Computed values

HSE06 predicts that tetragonal BeZnSn₂As₄ (I4̄2m, No. 121) has a calculated smallest direct gap of 0.931 eV and a hole mass (harmonic mean over directions) of 0.136 m_e.